Simulation summary

Within r2SCAN with HSE06 band edges, an oxygen vacancy in BaGa₄O₇ (Pmn2₁, No. 31) (4b site (0.13, 0.72, 0.86), under growth conditions most favorable to the defect) (remark: further charges may be stable) is found to have a formation energy (E_F = E_g/2) of -0.40 eV. A germanium self-interstitial in BaGe₄O₉ (P321, No. 150) was studied in r2SCAN with HSE06 band edges (remark: further charges may be stable), where its E(4+/2+) - E_VBM equals 2.39 eV, its E_CBM - E(4+/2+) equals 2.80 eV, its E(2+/0) - E_VBM equals 4.11 eV and its E_CBM - E(2+/0) equals 1.09 eV. Within r2SCAN+rVV10, a (114)-oriented surface of HgCd₃Te₄ (P4̄m2, No. 115) (top layer HgCd₃Te₄, then HgCd₃Te₄) is found to have a surface energy σ of 0.34 J m-2. The (10-10) surface of Na2(NH3)2B12H12 (P-3m1) (ending in H over H and NaN) was studied in r2SCAN+rVV10, where its tensile surface stress τ averaged over in-plane directions equals 0.0 N/m. Within r2SCAN+rVV10 with HSE06 band edges, F on S's site in BiScS3 (P21/m) (site 2e at 0.52 0.25 0.36, in the growth that favours it most) is found to have a formation energy (E_F = E_g/2) of 0.68 eV. A substitutional tellurium impurity at the iodine site in NdBi₂O₄I (P4/mmm, No. 123) was studied in r2SCAN with HSE06 band edges, where its E_ZPL (electron capture, initial charge 0) equals 0.86 eV, its lattice relaxation energy for electron capture by the 0 charge state equals 0.37 eV, its mean phonon energy of the q → q − 1 electron-capture transition with q = 0 equals 26 meV, its lower limit of the Huang-Rhys parameter for electron capture at q = 0 equals 14.6, its classical electron capture barrier ΔE_b (initial charge 0) equals 0.16 eV and its photoluminescence peak energy for radiative recombination of a conduction-band electron with the defect in charge state 0 equals 0.48 eV. Within r2SCAN with HSE06 band edges, Si on Al's site in Ru3Al2Si3 (P-1) (site 2i at 0.42 0.67 0.06, in the growth that favours it most) (remark: further charges may be stable) is found to have a formation energy (E_F = E_g/2) of 0.37 eV. Within r²SCAN, a (110)-oriented surface of ScHfCoIr (F4̄3m, No. 216) (top layer ScHfCoIr, then ScHfCoIr) is found to have a work function Φ of 4.17 eV. Within r2SCAN with HSE06 band edges, a substitutional nitrogen impurity at the oxygen site in NASICON NaSn₂(PO₄)₃ (R3̄c, No. 167) (crystallographic site 36f, atomic coordinates (0.02, 0.21, 0.19)) is found to have a number of unpaired spins in charge state +1 of 2, a number of unpaired spins in charge state 0 of 1 and a number of unpaired spins in charge state -1 of 0.00. A sulfur-on-arsenic antisite defect in InAsS₃ (Cmc2₁, No. 36) was studied in r2SCAN+rVV10 with HSE06 band edges, where its E(+/0) - E_VBM equals 0.50 eV, its E_CBM - E(+/0) equals 1.00 eV, its E(0/-) - E_VBM equals 0.50 eV and its E_CBM - E(0/-) equals 1.00 eV. A substitutional silicon impurity at the phosphorus site in skutterudite IrP₃ was studied in HSE, where its E(0/-) - E_VBM equals 0.00 eV and its E_CBM - E(0/-) equals 0.72 eV. A (110)-oriented surface of CaGaO(BO₃) (Ccc2, No. 37) (top layer Ca, then O and B, from the bulk band edges) was studied in r²SCAN, where its CBM depth below vacuum equals 1.27 eV.